According to DFT-PBEsol, CmTa<sub>4</sub>C<sub>5</sub> in C2/m, No. 12 has a PBEsol energy gap between non-f states at the valency found in the Hubbard-I limit of 0.0 eV.
At the DFT-PBEsol level, RbYbLuF<sub>6</sub> in I4mm, No. 107 shows a PBEsol energy gap between non-f states at the valency found in the Hubbard-I limit of 5.0 eV.